1. germanium (Ge), Bi on a lattice site next to C on a lattice site (BiGe–CGe), at the measured lattice, charge 0, spin 1/2, about C3v symmetry, nucleus: Ge with 3 Ge at 2.43 Å and 1 Bi at 2.72 Å, 4.47 Å from the atom with the most spin, mean of 3 alike: DD-PBE0 on HSE06 geometries net spin on the atom (in its Voronoi cell) 0.071 electrons
2. 4H-carborundum, Si on the C site next to an interstitial O atom (Si_{C}–O_{i}), 4H polytype, charge +1, spin 1/2, on the quasi-cubic site of C, about C1 symmetry, nucleus: Si with 3 C at 1.85 to 1.90 Å, 1 O at 1.96 Å and 1 Si at 2.28 Å, 2.28 Å from the atom with the most spin: DD-PBE0 on HSE06 geometries (remark: this charge is never the stable one) net spin on the atom (in its Voronoi cell) 0.172 electrons
3. beta-gallium sesquioxide (C2/m, #12), substitutional Pd on the Ga site (PdGa), charge 0, spin 1/2, on the Ga site with 6 O at a mean 2.00 Å, about C1 symmetry, nucleus: O with 3 Ga at 1.88 to 2.13 Å and 1 Pd at 2.00 Å, 2.0 Å from the atom with the most spin: r2SCAN on HSE06 geometries net spin on the atom (in its Voronoi cell) 0.007 electrons
4. elemental silicon (Si), Au on a lattice site next to an interstitial vanadium atom, charge 0, spin 1, about C3v symmetry, nucleus: Si with 4 Si at 2.32 to 2.42 Å and 1 V at 2.51 Å, 2.51 Å from the atom with the most spin, mean of 3 alike: r2SCAN on HSE06 geometries net spin on the atom (in its Voronoi cell) 0.036 electrons
5. baddeleyite-type hafnium(IV) oxide, substitutional Nb on the Hf site next to substitutional Y on the Hf site (NbHf–YHf), charge -1, spin 1/2, about C1 symmetry, nucleus: Nb with 7 O at 2.00 to 2.26 Å, part of the defect and with the most spin: DD-PBE0 on HSE06 geometries net spin on the atom (in its Voronoi cell) 0.760 electrons
6. HfZrO4 (Pc), Ti on Hf's site next to interstitial H, polar orthorhombic phase, Hf and Zr in alternate (001) planes, charge 0, spin 1/2, about C1 symmetry, nucleus: Hf with 7 O at 2.02 to 2.26 Å, 3.99 Å from the atom with the most spin: r2SCAN on HSE06 geometries net spin on the atom (in its Voronoi cell) 0.001 electrons
7. monoclinic zirconium(IV) oxide (P21/c, #14), substitutional Mg on the Zr site next to a vacant O site (MgZr–VO), charge -1, spin 1/2, on the O site with 3 Zr at a mean 2.09 Å, about C1 symmetry, nucleus: Zr with 6 O at 2.04 to 2.26 Å, with the most spin: DD-PBE0 on HSE06 geometries net spin on the atom (in its Voronoi cell) 0.362 electrons
8. rutile tin(IV) oxide (P42/mnm, #136), substitutional Co on the Sn site (CoSn), charge 0, spin 1/2, about D2h symmetry, nucleus: Co with 6 O at 1.91 to 1.93 Å, part of the defect and with the most spin: hybrid DFT (HSE06) net spin on the atom (in its Voronoi cell) 1.167 electrons, net s spin on the atom (in its PAW sphere) 0.008 electrons, net p spin on the atom (in its PAW sphere) 0.016 electrons, net d spin on the atom (in its PAW sphere) 1.137 electrons
9. zinc-blende SiGe, substitutional Nb on the Si site (NbSi), an ordered alloy, charge -1, spin 1, about Td symmetry, nucleus: Si with 4 Ge at 2.40 Å, 6.79 Å from the atom with the most spin, mean of 12 alike, the lower in isotropic coupling's size of 2 such: PBEsol on HSE06 geometries net spin on the atom (in its Voronoi cell) 0.001 electrons
10. C (Fd-3m), Hg on C's site, charge -1, spin 1/2, about C3v symmetry, nucleus: Hg with 4 C at 1.92 to 1.96 Å, part of the defect, 1.96 Å from the atom with the most spin: hybrid DFT (HSE06) net spin on the atom (in its Voronoi cell) 0.156 electrons, net s spin on the atom (in its PAW sphere) -0.007 electrons, net p spin on the atom (in its PAW sphere) 0.128 electrons, net d spin on the atom (in its PAW sphere) 0.088 electrons
11. gallium monoarsenide (GaAs), Ga on the As site next to substitutional N on the As site (GaAs–NAs), charge +1, spin 1/2, about C1 symmetry, nucleus: Ga with 3 As at 2.43 to 2.45 Å and 1 Ga at 2.56 Å, 2.56 Å from the atom with the most spin: hybrid DFT (HSE06) net spin on the atom (in its Voronoi cell) 0.203 electrons, net s spin on the atom (in its PAW sphere) 0.017 electrons, net p spin on the atom (in its PAW sphere) 0.154 electrons, net d spin on the atom (in its PAW sphere) 0.013 electrons
12. indium gallium zinc oxide (InGaZnO4) (P2/m, #10), substitutional W on the Ga site (WGa), Ga and Zn ordered in rows, charge +1, spin 1, about Cs symmetry, nucleus: Zn with 4 O at 1.95 to 2.03 Å, 3.24 Å from the atom with the most spin, mean of 2 alike: DD-PBE0 on HSE06 geometries net spin on the atom (in its Voronoi cell) 0.005 electrons
13. hexagonal La2O3 (P-3m1), Hf on La's site next to a vacancy of O, charge -2, spin 3/2, on the O site with 4 La at a mean 2.39 Å, about C3v symmetry, nucleus: Hf with 3 O at 2.02 Å, part of the defect, 3.41 Å from the atom with the most spin: r2SCAN on HSE06 geometries (remark: the ground state is unsure) net spin on the atom (in its Voronoi cell) 0.213 electrons
14. β-trisilicon tetranitride, Si on the N site next to substitutional Ti on the Si site (SiN–TiSi), charge 0, spin 1/2, on the N site with 3 Si at a mean 1.73 Å, about Cs symmetry, nucleus: Si with 3 N at 1.73 to 1.82 Å and 1 Ti at 2.32 Å, 2.32 Å from the atom with the most spin: r2SCAN on HSE06 geometries net spin on the atom (in its Voronoi cell) 0.032 electrons
15. quartz (silicon(IV) oxide) (P3221, #154), substitutional Re on the Si site (ReSi), charge 0, spin 1/2, about C2 symmetry, nucleus: Re with 4 O at 1.86 to 1.89 Å, part of the defect and with the most spin: PBEsol on HSE06 geometries net spin on the atom (in its Voronoi cell) 0.689 electrons
16. anatase (titanium(IV) oxide), substitutional Co on the Ti site (CoTi), charge 0, spin 1/2, about C2v symmetry, nucleus: Co with 6 O at 1.77 to 1.92 Å, part of the defect and with the most spin: DD-PBE0 on HSE06 geometries (remark: a lower, rearranged state exists) net spin on the atom (in its Voronoi cell) 0.848 electrons